DFT results

Compound; Space group; Theory; Remark; Energy of formation [eV per atom]; measured
rhombohedral Ru₂PdNi₂Si₁₀; No. 160; vdW-DF-C09; -; -0.31; -
SnPbSeTe; Pm; r²SCAN; doubtful: it includes the strain energy of another functional's geometry; -0.46; -
orthorhombic SnPtS₃Se; No. 46; PBE; doubtful: it includes the strain energy of another functional's geometry; -0.35; -
monoclinic In₅N₂Sb₂As; No. 5; PBEsol; -; 0.06; -
monoclinic In₇GaNSb₇; No. 8; PET-OMat-S (machine-learned potential); -; -0.01; -
cubic BaCl2; Fm-3m; r²SCAN+rVV10; doubtful: it includes the strain energy of another functional's geometry; -2.96; BaCl2 (Pnma): formation enthalpy -860 kJ/mol (standard enthalpy, from Born-Haber cycle data)
trigonal Hg₂ZnCd₃SSe₅; No. 156; PET-OMAD-S (machine-learned potential); -; -0.44; -
NbSbI; R3m; r²SCAN; doubtful: it includes the strain energy of another functional's geometry; -0.05; -
rhombohedral HfVWC₂; No. 160; LDA; doubtful: it includes the strain energy of another functional's geometry; -0.51; -
hexagonal WNbAlN₃; No. 189; vdW-DF-cx; doubtful: it includes the strain energy of another functional's geometry; -1.01; -
tetragonal lead scandium niobate; No. 123; SevenNet-0+D3(BJ) (machine-learned potential); -; -2.30; -
trigonal TlZnCoF₆; No. 163; PBE+U; -; -2.24; -
Mn2SSe; P3m1; SevenNet-0 (machine-learned potential); not the ground state; -0.43; -
TiSiO4; Cmmm; r²SCAN; doubtful: it includes the strain energy of another functional's geometry; -3.06; -
trigonal Zr₄Nb₂CN₅; No. 164; MACE-MPA-0 (machine-learned potential); -; -1.35; -
triclinic Cs₂LaV₂O₇; No. 2; PBE+U; -; -2.66; -
trigonal Cd₅HgSe₆; No. 156; PBEsol; -; -0.50; -
tetragonal ordered Ca₀.₅Sr₀.₅HfO₃; No. 123; PBEsol; doubtful; -3.31; -
tetragonal MgNi₄O₅; No. 123; PBE+U; -; -1.59; -
cubic CuCo₅Te₈; No. 216; vdW-DF-C09; -; 0.01; -
ReGa2; P63/mmc; PET-OMat-S (machine-learned potential); -; 0.30; -
cubic CoMn; No. 221; PBE; -; -0.04; -
hexagonal ordered In₀.₅Ga₀.₅S; No. 187; PBE+D3(BJ); -; -0.63; -
SrPbZrHfO6; Pm; PBE; -; -2.94; -